Ba3ZnCdSb4 in Cm / r²SCAN / highest Gamma-point phonon wavenumber of the calculated cell: 179.8 1/cm / E_mix (ref. Ba3Zn2Sb4 and Ba3Cd2Sb4, both C2/m): 6.143 meV per atom
triclinic ordered ScAl0.25In0.75O3 in No. 2 / r²SCAN / highest Gamma-point phonon wavenumber of the calculated cell: 677.2 1/cm
trigonal HfSeS in No. 156 / rVV10 / highest Gamma-point phonon wavenumber of the calculated cell: 290.2 1/cm
hexagonal YGa2 in No. 191 / PET-OMAD-S (machine-learned potential) / highest Gamma-point phonon wavenumber of the calculated cell: 275.3 1/cm
Na2MnSnS4 in I-4, +3% biaxial strain in the (001) plane, other dimensions held / GGA-PBEsol (remark: doubtful: it relaxed to a cell whose proportions differ from the given one's by over 8%) / highest Gamma-point phonon wavenumber of the calculated cell: 332.6 1/cm / largest single-site spin moment (m_max): 4.097 μB / energy relative to the unstrained structure: 11.14 meV per atom / avg. in-plane stress (+ = tension): 2.237 GPa
monoclinic Li2ZnSnS2Se2 in No. 5 / r²SCAN / highest Gamma-point phonon wavenumber of the calculated cell: 379.9 1/cm
monoclinic AgHg2InSe2S2 in No. 8 / r²SCAN / highest Gamma-point phonon wavenumber of the calculated cell: 286.8 1/cm / E_mix (ref. AgHg2InS4 and AgHg2InSe4, both Cm): 10.38 meV per atom
CoRuPd2Si2 in P-4m2 / PET-OMat-S (machine-learned potential) / highest Gamma-point phonon wavenumber of the calculated cell: 414.4 1/cm
rhombohedral YLuPdZnO6 in No. 146 / HSE / highest Gamma-point phonon wavenumber of the calculated cell: 664.7 1/cm / E_mix (ref. Y2PdZnO6 and Lu2PdZnO6, both R-3): 0.575 meV per atom
Lu2S3 in P21/m / PET-MAD-S 1.6 (machine-learned potential) / highest Gamma-point phonon wavenumber of the calculated cell: 323.4 1/cm
monoclinic Si2S3O in No. 5 / r2SCAN+D3(BJ)-ATM / highest Gamma-point phonon wavenumber of the calculated cell: 964.1 1/cm / E_mix (ref. SiS2 and SiO2, both I-42d): 74.21 meV per atom
triclinic ordered Si0.5Sn0.125Ge0.375 in No. 1 / GFN1-xTB (tight binding) / highest Gamma-point phonon wavenumber of the calculated cell: 455.2 1/cm / E_mix (ref. SiGe and SiSn, both C2/c): -71.08 meV per atom
GaIn2B2N5 in Cm / MACE-MPA-0 (machine-learned potential) / highest Gamma-point phonon wavenumber of the calculated cell: 848.5 1/cm
cubic ordered Zn0.25Cd0.75S in No. 221 / DFT-LDA / highest Gamma-point phonon wavenumber of the calculated cell: 281.6 1/cm
cubic InPdF3 in No. 221 / HSE / highest Gamma-point phonon wavenumber of the calculated cell: 419.5 1/cm
FeIr3Al2 in P-3m1 / MACE-MPA-0 (machine-learned potential) / highest Gamma-point phonon wavenumber of the calculated cell: 347.6 1/cm
ScCl3 in R-3 / HSE06+D3 / highest Gamma-point phonon wavenumber of the calculated cell: 361.8 1/cm
monoclinic ZnNi5V4O16 in No. 12 / HSE / highest Gamma-point phonon wavenumber of the calculated cell: 929.7 1/cm / largest single-site spin moment (m_max): 1.736 μB / E_mix (ref. Zn3V2O8 and Ni3V2O8, both Cmce): 0.633 meV per atom
monoclinic Na2LaBiS4 in No. 10 / r²SCAN / highest Gamma-point phonon wavenumber of the calculated cell: 264.5 1/cm
zinc-blende SiGe in F-43m / r²SCAN / highest Gamma-point phonon wavenumber of the calculated cell: 414.6 1/cm
Hg2SSe in P-4m2 / GGA-PBEsol / highest Gamma-point phonon wavenumber of the calculated cell: 258.9 1/cm
HgInF5 in Cmcm / PET-MAD-S 1.6 (machine-learned potential) / highest Gamma-point phonon wavenumber of the calculated cell: 531.0 1/cm
tetragonal Rb2SeCl4IBr in No. 107 / PET-OMat-S+D3(BJ) (machine-learned potential) / highest Gamma-point phonon wavenumber of the calculated cell: 259.5 1/cm
LaZnIn2 in C2/m / PET-MAD-S 1.6 (machine-learned potential) / highest Gamma-point phonon wavenumber of the calculated cell: 148.1 1/cm
monoclinic Zr2ZnN in No. 12 / PET-OMat-S (machine-learned potential) / highest Gamma-point phonon wavenumber of the calculated cell: 506.8 1/cm
cubic ordered Al0.25In0.75N in No. 215 / r²SCAN / highest Gamma-point phonon wavenumber of the calculated cell: 647.7 1/cm / E_mix (ref. AlN and InN, both F-43m): 38.42 meV per atom
triclinic Ni5Ge in No. 2 / SevenNet-l3i5 (machine-learned potential) / highest Gamma-point phonon wavenumber of the calculated cell: 276.0 1/cm
rhombohedral Zr3TeSe2 in No. 155 / r²SCAN / highest Gamma-point phonon wavenumber of the calculated cell: 241.8 1/cm / E_mix (ref. ZrTe and ZrSe, both P-6m2): 48.28 meV per atom
PdAu in R-3m / EAM (force field) / highest Gamma-point phonon wavenumber of the calculated cell: 175.6 1/cm
tetragonal BaClBr in No. 129 / r²SCAN / highest Gamma-point phonon wavenumber of the calculated cell: 166.4 1/cm
SrAlO3 in Pm-3m / PET-OMat-S (machine-learned potential) / highest Gamma-point phonon wavenumber of the calculated cell: 687.6 1/cm
monoclinic InSb2GaAlAs5 in No. 8 / r²SCAN / highest Gamma-point phonon wavenumber of the calculated cell: 343.6 1/cm